Simulation summary

Formula; System; Functional; Remark; Result
the aqueous cleavage of the Ti-O bond of Ti(OH)2F-OTi(OH)3 (a cluster model of TiO2) by HF; 3 further explicit waters, etchant at 1 mol/L, a path on which the metal first binds the new group; PBE0-D3(BJ)/SMD//B3LYP-D4; "this method missed its lab check; the metal has fewer neighbors than in many solids, so may react far more easily than its film; the metal may hold too few waters; ωB97M-V's barriers on metals are below measured ones; forms with a further bridge, which can be much lower, were left out"; "Gibbs free energy barrier at 25 °C (largest rise from the reactants or any preceding minimum) 50.2 kJ mol⁻¹; log10(k_Eyring/s⁻¹) per bond at 25 °C with 1 mol/L etchant 4.0"
hydrolysis of the Ge-Ge bond in GeH2(GeH3)-GeH3 (a cluster model of germanium) in aqueous solution; without additional explicit water molecules, etchant 1 mol L⁻¹, direct path (no adduct); DLPNO-CCSD(T)/CBS//B3LYP-D4 plus ωB97M-V/SMD solvation; "this method missed its lab check; ωB97M-V's barriers for Ge and SiGe are far above those from measured etch rates"; "Gibbs free energy barrier at 25 °C (largest rise from the reactants or any preceding minimum) 211.8 kJ mol⁻¹; log10 k (Eyring, per bond, k in s⁻¹, 25 °C, pure water) -24.3"
the aqueous cleavage of the Si-O bond of Si(C(CH3)3)(CH3)2-OSiH3 (a cluster model of a silylated oxide or low-k film) by HF2⁻; 3 further explicit waters, etchant at 1 mol/L, direct path with no adduct; ωB97M-V/SMD//B3LYP-D4; this method missed its lab check; "Gibbs free energy barrier at 25 °C (largest rise from the reactants or any preceding minimum) 97.1 kJ mol⁻¹; log10(k_Eyring/s⁻¹) per bond at 25 °C with 1 mol/L etchant -4.2; decimal logarithm of the second-order Eyring rate coefficient per bond in dm³ mol⁻¹ s⁻¹ at 25 °C and infinite dilution -4.2"
aqueous Sn(OH)3-OSn(OH)3 + HF reaction (Sn–O cleavage, SnO2 cluster model); 1 further explicit water, etchant at 1 mol/L, an alternative to the lowest path found, a path on which the metal first binds the new group; r2SCAN-D4/SMD//B3LYP-D4; "this method missed its lab check; the metal has fewer neighbors than in many solids, so may react far more easily than its film; the metal may hold too few waters; ωB97M-V's barriers on metals are below measured ones; forms with a further bridge, which can be much lower, were left out"; Gibbs free energy barrier at 25 °C (largest rise from the reactants or any preceding minimum) 54.2 kJ mol⁻¹
the aqueous cleavage of the Si-H bond of Si(SiH3)F2-H (a cluster model of silicon) by HF2⁻ with NH4⁺; 3 further explicit waters, etchant at 1 mol/L, its parts already together, associative path; ωB97M-V/SMD//B3LYP-D4; this method missed its lab check; "Gibbs free energy barrier at 25 °C (largest rise from the reactants or any preceding minimum) 37.6 kJ mol⁻¹; log10 of the reaction rate per bond in 1/s from the Eyring equation at 25 °C with the preassociated etchant complex at 1 M 6.2"
Hf–O bond cleavage in Hf(OH)3-OHf(OH)3 (a cluster model of HfO2) by HF2⁻ in aqueous solution; 4 additional explicit water molecules, 1 M etchant, alternative to the lowest pathway found, incoming group binds to the metal first; r2SCAN-D4/SMD//B3LYP-D4; "this method missed its lab check; the metal has fewer neighbors than in many solids, so may react far more easily than its film; the metal may hold too few waters; ωB97M-V's barriers on metals are below measured ones; forms with a further bridge, which can be much lower, were left out"; Gibbs free energy barrier at 25 °C (largest rise from the reactants or any preceding minimum) 49.9 kJ mol⁻¹
the aqueous cleavage of the Si-O bond of SiH2(SiH3)-OH (a cluster model of silicon) by acid hydrolysis with H3O⁺; 3 further explicit waters, etchant at 1 mol/L, associative path; LC-ωPBE-D3(BJ)/SMD//B3LYP-D4; "this method missed its lab check; probably too high, as the hydronium must stay beside the bond"; "Gibbs free energy barrier at 25 °C (largest rise from the reactants or any preceding minimum) 50.6 kJ mol⁻¹; log10(k_Eyring/s⁻¹) per bond at 25 °C with 1 mol/L etchant 3.9"
HO2⁻-mediated cleavage of the Si-N bond of the silicon nitride cluster model Si(NH2)(OH)2-NHSiH3 in water, the O-O bond of HO2⁻ staying intact; 3 extra explicit H2O, [etchant] = 1 M, associative pathway; LC-ωPBE-D3(BJ)/SMD//B3LYP-D4; "this method missed its lab check; a deeper minimum may come first, from which it would be higher; ωB97M-V's Si-N barriers are far below those from measured etch rates"; "Gibbs free energy barrier at 25 °C (largest rise from the reactants or any preceding minimum) 38.6 kJ mol⁻¹; log10(k_Eyring/s⁻¹) per bond at 25 °C with 1 mol/L etchant 6.0"